compound	case	functional	remark	P 2p core-level shift (CLS) referenced to the ideal bulk crystal [eV]	initial-state contribution to the P 2p core-level shift relative to the perfect crystal [eV]	screening contribution to the P 2p binding-energy shift with respect to the pristine crystal [eV]
GaP	defect pair of a substitutional Zn impurity at the Ga site and a substitutional S impurity at the P site, charge 0, atom: P with 1 Zn at 2.33 Å and 3 Ga at 2.33 to 2.35 Å, 2.3 Å from the defect	r2SCAN ΔSCF	such values missed their lab check, which had only other elements; one k-point can split like atoms by about 0.3 eV	-0.30	-0.34	0.04